Crystal & Space group & System & Method & Result \\
\hline
ordered In$_{0.25}$Al$_{0.75}$P & P$\bar{4}$3m & Cr$_{In}$ defect, an ordered alloy & HSE06 hybrid DFT & distance from the Cr atom to its nearest neighbour, P (charge +1) 2.34 Å; displacement of the Cr atom from the lattice site (charge +1) 0.02 Å; distance from the Cr atom to its nearest neighbour, P (charge 0) 2.39 Å; displacement of the Cr atom from the lattice site (charge 0) 0.09 Å; distance from the Cr atom to its nearest neighbour, P (charge -1) 2.43 Å; displacement of the Cr atom from the lattice site (charge -1) 0.00 Å \\
ordered In$_{0.5}$Al$_{0.5}$P & P$\bar{4}$m2 & Cr$_{i}$ defect & DD-RSH-CAM & distance from the Cr atom to its nearest neighbour, P (charge +2) 2.41 Å; distance from the Cr atom to its nearest neighbour, P (charge +1) 2.46 Å \\